AgSn2 (I4/mcm)
functional: HISS
density of electronic states g(E) within roughly 0.2 eV on either side of the Fermi level: 0.380 states/eV per atom

TiPtSe3Te (P3m1)
functional: HSE06+D3(BJ)
density of electronic states g(E) within roughly 0.2 eV on either side of the Fermi level: 0.246 states/eV per atom
Hill shear modulus: 34.33 GPa
polycrystalline Young's modulus (Hill): 85.35 GPa
elastic tensor component C11: 137.9 GPa
elastic tensor component C12: 42.62 GPa
elastic tensor component C13: 29.98 GPa